Simulation summary

compound & space group & case & theory & result \\
\hline
rhombohedral Ru2CoNi2Al3 & R3m & (11-20) surface, thickness t = 10.2 Å & HSE06 & workfunction 4.77 eV \\
monoclinic NbWGe4 & C2/m & - & PBEsol & shortest nearest-neighbor distance 2.706 Å \\
tetragonal GdPtSi & I41md & (110) surface, thickness t = 7.2 Å & HSE06 & workfunction 3.84 eV \\
monoclinic Ir2Co & C2/m & (100) surface, thickness t = 9.3 Å & BLYP & density of states within about 0.2 eV of the Fermi energy 1.451 states/eV per atom; spin polarization near EF -14.59 %; highest spin magnetic moment among all atomic sites 1.572 μ_B \\